DFT results

With CHGNet 0.3.0 (machine-learned potential), we obtain for YPdGa (space group P-62m, #189) ((0001) biaxial strain, ε = -0.8%) a volume per atom of 20 A^3/atom.

Calculations on La₂Si₂O₇ (space group P2₁, #4) with DFT-HSE06 yield a computed Eg^dir of 5.160 eV.